Computed values

- triclinic ruthenium tetraphosphide (001), film 4.7 angstroms in thickness: PET-MAD-S 1.6 (machine-learned potential) surface energy 1.5 J/m²
- tetragonal thorium oxysulfide (100) (space group No. 129), film 9.8 angstroms in thickness: PET-MAD-S 1.6 (machine-learned potential) surface energy 1.2 J/m²
- zinc-blende cadmium(II) oxide (110), film 5.4 angstroms in thickness: SevenNet-l3i5 (machine-learned potential) surface energy 0.7 J/m²; vs experiment: CdO (Fm-3m): mean surface energy = 0.5 J/m² (rough surface enthalpy from heat of dissolution of powder, heat of solution calorimetry)
- orthorhombic cobalt monophosphide (100), film 7.5 angstroms in thickness: DFT-r2SCAN surface energy 2.2 J/m²
- hexagonal TiGe (0001) (space group No. 194), film 12.7 angstroms in thickness: DFT (LDA) surface energy 1.6 J/m²
- trigonal GaAl2P3 (11-20) (space group No. 156), film 7.7 angstroms in thickness: optB88-vdW (remark: doubtful: it includes the strain energy of another functional's geometry) surface energy 1.1 J/m²
- monoclinic PtPdSe2S2 (001) (space group No. 14), film 11.2 angstroms in thickness: DFT-PBE (remark: doubtful: it includes the strain energy of another functional's geometry) surface energy 0.6 J/m²
- hexagonal Sc4InGa (11-20) (space group No. 187), film 5.0 angstroms in thickness: DFT-PBE surface energy 1.1 J/m²
- orthorhombic SnSiO4 (010) (space group No. 65), film 12.9 angstroms in thickness: rev-vdW-DF2 (remark: doubtful: it includes the strain energy of another functional's geometry) surface energy 1.4 J/m²
- rhombohedral InAlS3 (10-10) (space group No. 148), film 3.7 angstroms in thickness: DFT-PBE surface energy 0.1 J/m²
- trigonal TiW2 (0001) (space group No. 164), film 16.5 angstroms in thickness: PET-MAD-S 1.6 (machine-learned potential) surface energy 4.0 J/m²
- tetragonal Mn2CdSi (110) (space group No. 123), film 7.7 angstroms in thickness: rVV10 (remark: doubtful: it includes the strain energy of another functional's geometry) surface energy 1.3 J/m²